crystal	space group	system	method	remark	calculated band-gap energy [eV]	measured
Al<sub>6</sub>Cu<sub>5</sub>Co	C2/m	-	DFT-PBEsol	-	0.0	-
Sr2Zn3CdO6	C2	on the lattice of Ba2Zn3CdO6	GW (G₀W₀@PBEsol)	-	1.9	-
Pd<sub>2</sub>PtMg	P4/mmm	under biaxial strain of -2% in the (001) plane	DFT-HSE06	-	0.0	-
Cs4BeAs2	R-3m	-	DD-RSH-CAM	-	2.1	-
Zn<sub>4</sub>Cd<sub>4</sub>S<sub>7</sub>Se	P3m1	in the Mg<sub>4</sub>Zn<sub>4</sub>S<sub>7</sub>Se lattice	DFT-PBEsol	-	0.8	-
cubic Laves phase Cr<sub>2</sub>Ta	-	under biaxial strain of +2.25% in the (111) plane	r2SCAN+SOC	-	0.0	-
ThLi<sub>2</sub>GeS<sub>4</sub>	P2/m	-	DFT-HSE06	-	1.8	-
SiGe	Cm	at 3 GPa	DFT-HSE06	-	1.0	Si0.5Ge0.5 (alloy, amorphous): optical gap 1.45 eV (film, hydrogenated a-Si,Ge:H, about 50 at.% Ge, glow discharge, Tauc plot)
Hf<sub>3</sub>SSe<sub>3</sub>Te<sub>2</sub>	P3m1	-	DFT-r2SCAN	-	0.0	-
Ge<sub>13</sub>C	I-4m2	under biaxial strain of -1% in the (001) plane	HISS	doubtful	0.3	-
Nb<sub>2</sub>Hf<sub>2</sub>CN	Cmmm	-	DFT-HSE06	-	0.0	-
ZnHf	P4/mmm	in the TiZn lattice	DFT-r2SCAN	-	0.0	-